| compound | system | method | remark | binding energy of the Si 2p3/2 photoemission line (zero at the Fermi level, calibrated using one measured line) [eV] | Si 2p3/2 binding energy shift relative to the substrate peak [eV] |
|---|---|---|---|---|---|
| pristine NiSi(010) in the Pnma setting with b as the smallest lattice parameter | surface Si atom (bonded to 3 Ni and Si, and to Si of the adsorbate; 0.5 Å above the adsorbate-free surface's top heavy atom) beside intact adsorbed SiH2, surface coverage 0.89 nm⁻² | PBEsol ΔSCF on r²SCAN+rVV10 geometries | its lab check passed, but had no case like this; the thin slab distorts; the surface is metastable, as it has a lower form; at best metastable, as a reacted form is lower; a bond of the surface opens | 99.36 | -0.41 |